Computed values

At the r²SCAN level, AlN (P63mc) with S on 2.78% of the N sites (1.3×10²¹ cm⁻³) (periodic array of neutral dopants, at the undoped r2SCAN lattice, site symmetry m) (remark: not checked against measurements) shows a mean nearest-neighbor distance of S of 2.234 Å, a shortest nearest-neighbor distance of S of 2.200 Å, a longest nearest-neighbor distance of S of 2.290 Å, a displacement of S from the lattice site of 0.08 Å, a magnetic moment per dopant of 1 μB and a mean nearest-neighbor distance of the replaced atom in the undoped host of 1.891 Å.
At the r²SCAN level, AlAs (F-43m) with S on 3.12% of the As sites (6.8×10²⁰ cm⁻³) (periodic array of neutral dopants, at the undoped r2SCAN lattice, site symmetry -43m) (remark: not checked against measurements) shows a mean nearest-neighbor distance of S of 2.471 Å, a displacement of S from the lattice site of 0.00 Å and a mean nearest-neighbor distance of the replaced atom in the undoped host of 2.459 Å.